Simulation summary

* Mg4SnGeSi2O12 (space group P1): SevenNet-l3i5 (machine-learned potential) (remark: doubtful: the cell and its end members may not have kept one structure) mixing energy relative to Mg2GeSiO6 and Mg2SnSiO6 in the Cc structure 0.238 meV atom⁻¹